TlPbSe2 [Pmmn, orthorhombic]
functional: vdW-DF3-opt2
volume: 28 Å³/atom

ordered ZnGeAs0.5P1.5 [C2, monoclinic]
functional: HSE
volume: 21 Å³/atom

Ge2TeSe2 [Cc, monoclinic]
functional: r²SCAN+rVV10
volume: 35 Å³/atom

KSc2F7 [Cmmm, orthorhombic]
functional: r²SCAN
volume: 14 Å³/atom